When CH3 adsorbed on Si-terminated tetragonal WSi2(112) precovered with 14.5 Si per nm² (1.24 nm² cell) is calculated with rev-vdW-DF2 (remark: the surface itself rearranges; an adsorbed state may be short-lived; the search may have missed a lower arrangement of the layer), the shortest bond from adsorbate C to surface Si is 1.89 Å and the C-H bond length within the adsorbate is 1.10 Å. When CHC on nickel-terminated δ-Ni2Si(100) (axes b < a < c) with a pre-existing silicon coverage of 19.1 atoms per nm² (in-plane cell area 1.05 nm²) is calculated with rev-vdW-DF2 (remark: the surface itself rearranges; the layer rearranges into a lower form than its reference; an adsorbed state may be short-lived), the shortest bond from adsorbate C to surface Si is 1.91 Å, the C-C bond length within the adsorbate is 1.51 Å and the C-H bond length within the adsorbate is 1.10 Å. When CH3CH2CH2CH on the Mo/Si-terminated (110) surface of tetragonal MoSi2 is calculated with rev-vdW-DF2, the shortest bond from adsorbate C to surface Si is 1.94 Å, the shortest bond from adsorbate C to surface Mo is 2.43 Å, the shortest bond from adsorbate H to surface Mo is 1.96 Å, the C-H bond length within the adsorbate is 1.19 Å and the longest C-C bond length within the adsorbate is 1.53 Å. We ran rev-vdW-DF2 on SiI2N(C(CH3)(NCH(CH3)2))(CH(CH3)2) adsorbed on Ni/Si-terminated NiSi(010) (axes b < a < c) (remark: some starts fell apart, so it may be short-lived) and found that its shortest bond from adsorbate C to surface Si is 2.06 Å, its shortest bond from adsorbate N to surface Si is 1.77 Å, its shortest bond from adsorbate Si to surface Si is 2.33 Å, its shortest bond from adsorbate I to surface Ni is 2.67 Å, its longest C-C bond length within the adsorbate is 1.54 Å and its longest C-N bond length within the adsorbate is 1.52 Å. When Co(acac)3 adsorbed on Si-terminated CoSi2(111) precovered with 5.4 Cl per nm² (1.49 nm² cell, acac: acetylacetonate) is calculated with rev-vdW-DF2, the shortest bond from adsorbate C to surface Si is 1.98 Å, the shortest bond from adsorbate C to surface Co is 2.09 Å, the shortest bond from adsorbate O to surface Si is 1.75 Å, the longest C-C bond length within the adsorbate is 1.53 Å, the longest Co-O bond length within the adsorbate is 1.99 Å and the longest C-O bond length within the adsorbate is 1.48 Å. When cyclo[C(CH2)CCHCHCH] adsorbed on Si-terminated PtSi(011) (axes b < a < c) precovered with 15.8 Si per nm² (1.58 nm² cell) is calculated with rev-vdW-DF2 (remark: the surface itself rearranges; the search may have missed a lower arrangement of the layer), the shortest bond from adsorbate C to surface Si is 1.86 Å and the longest C-C bond length within the adsorbate is 1.51 Å.